Computed values

An O atom (bonded to 1 In, 2 Ga and 1 Zn; 3.44 Å from the defect) at an O vacancy holding one H (charge -1; as H on metal; the missing O was bonded to 1 Ga and 2 Zn; nearest metals Zn at 1.6 Å, Ga at 1.6 Å, Zn at 2.2 Å, Zn at 2.6 Å and In at 3.3 Å) in amorphous In-Ga-Zn oxide (In:Ga:Zn = 2:1:1) was studied in r2SCAN (remark: such values missed their lab check; a learned potential made the glass; the structure isn't a minimum in HSE06; it may ionize in a larger cell; metals trap two of the electrons, and in HSE06 such forms are almost never as stable as charge +1; the sign means little, as η is near 1), where its ¹⁷O C_Q equals 3.73 MHz and its quadrupolar asymmetry equals 0.93.
a free pair of neutral neon and cobalt atoms (head-on approach along the lowest potential curve found, at the stated c.m. energy) was studied in scalar-relativistic r²SCAN (remark: not checked against measurements), where its closest-approach distance at 300 eV equals 0.594 angstrom, its closest-approach distance at 1000 eV equals 0.4059 angstrom and its closest-approach distance at 3000 eV equals 0.2613 angstrom.
Within HSE06-D3(BJ)//r²SCAN+rVV10, the reaction Al* + 3 F* + PMe3(g) → Al vacancy + AlF3(PMe3)(g) at a top Al atom (originally bonded to 5 F) on five-coordinate site of α-AlF3(01-12) (1.92 nm² surface cell) (remark: not checked against measurements) is found to have a total reaction energy per atom removed of 3.56 eV.
Within transition-state theory on ωB97M-V//r²SCAN+rVV10, H2 adsorbed on a full inhibitor layer of (diethylamino)trimethylsilane (bound by SiMe3(NEt2) + H* → SiC3H9* + C4H11N; 2.7 per nm²) on amorphous Al2O3 film surface with an areal OH density of 7.2/nm² (1.11 nm² supercell) (remark: r2SCAN+rVV10 missed its lab check on layers' densities and losses; one patch of a glass that a learned potential made; the slab has a lower form) is found to have a common logarithm of k_des in s⁻¹ for the molecularly adsorbed species leaving intact at 250 °C of 13.0, a common logarithm of k_des in s⁻¹ for the molecularly adsorbed species leaving intact at 350 °C of 12.9 and a common logarithm of k_des in s⁻¹ for the molecularly adsorbed species leaving intact at 450 °C of 12.9.
the gas-phase dissociative electron attachment e⁻ + Hthd → (CH3)3CCCHC(O)C(CH3)3 + OH⁻ (parent molecule: 2,2,6,6-tetramethyl-3,5-heptanedione (enol)) was studied in PBE0-D3(BJ)//ωB97X-D3(BJ) (remark: not checked against measurements), where its 0 K thermochemical threshold energy equals 3.52 eV.
Within r²SCAN on PBEsol geometries, randomly placed P atoms on Ti sites in Ti (P63/mmc) (3.1 per 100 lattice sites) is found to have a g(EF), electronic density of states per atom at the Fermi level of 0.87 states/(eV atom).
the loss of H⁺ from [Mo(OH)(H2O)5]²⁺ to form [Mo(OH)2(H2O)4]⁺ in aqueous solution was studied in LC-ωPBE-D3(BJ)/SMD//B3LYP-D4 with no outer waters and a literature proton hydration energy (remark: the same calculation in ωB97M-V/SMD missed its lab check; the method's mean absolute error on like measurements is 4.1 log units), where its pK_a at 25 °C equals 4.5.
The reaction [C4H12NSi]* + Ru(cymene)(chd) → [C4H12NSi]Ru(cymene)* + chd (Ru(cymene)(chd) = (1,3-cyclohexadiene)(p-cymene)ruthenium) at a full inhibitor layer of bis(dimethylamino)dimethylsilane (bound by SiMe2(NMe2)2 + H* → SiC4H12N* + C2H7N; 2.1 per nm²), less one molecule per cell, on amorphous SiO2 film surface with an areal OH density of 4.1/nm² (1.45 nm² supercell) was studied in HSE06-D3(BJ)//r²SCAN+rVV10 (remark: not checked against measurements; one patch of a glass that a learned potential made; other bonds change too; the reference layer relaxed to a lower form; the separated products may be too high; the slab has a lower form), where its reaction energy from the separated reactants to the separated products equals 1.47 eV.